Simulation summary

compound; system; method; remark; result
OH-terminated α-cristobalite SiO2(101) with 4.9 OH nm⁻² as single silanols; "reaction O-H* + Si2Cl6 + NMe3 → O-Si(SiCl3)Cl2* + NMe3·HCl (first ligand exchange; SiCl3 = trichlorosilyl), 1.63 nm² supercell"; HSE06-D3(BJ)//r2SCAN+rVV10; "r2SCAN+rVV10 missed its lab check on barriers; a higher saddle may lie on the way; other bonds change too; the relay never takes the proton"; "activation barrier from an intermediate 1.31 eV; barrier height measured from the separated reactants -1.04 eV; E(TS) − E(adsorbed products) 1.81 eV; overall E_a (max. rise from any state to a later state, incl. desorption) 1.43 eV"
Ge(110), with one H on each top Ge atom; "etch step (*Ge)(*GeH)GeF2 + HF(g) + H2O(g) → (*GeH)GeF3 + *GeH + H2O(g) (HF breaking the Ge-Ge back bond, with H2O as the proton's relay; once the site has reacted with 1 HF), 1.36 nm² cell"; RPBE//r2SCAN+rVV10; "r2SCAN+rVV10 missed its lab check on barriers; a higher saddle may lie on the way; other bonds change too"; "activation barrier relative to the adsorbed reactants 4.78 eV; energy of the transition state with respect to the infinitely separated reactants 4.31 eV; E(TS) − E(adsorbed products) 3.81 eV"